Computed values

Crystal & Case & Method & Remark & ¹⁷O quadrupole coupling C_Q (eQV_zz/h) [MHz] & Electric-field-gradient (EFG) asymmetry η \\
\hline
low-density amorphous InGaZnO$_4$ (5.53 g/cm³) & O atom (bonded to 1 In, 1 Ga and 1 Zn; 2.28 Å from the defect) at interstitial H (charge -1; as a hydroxyl; nearest metals Zn at 2.4 Å, Zn at 2.4 Å, Ga at 2.5 Å, In at 2.9 Å and Ga at 2.9 Å) & DFT-r2SCAN & such values missed their lab check; a learned potential made the glass; metals trap two of the electrons, and in HSE06 such forms are almost never as stable as charge +1; includes a lasting rearrangement of the glass & 4.78 & 0.56 \\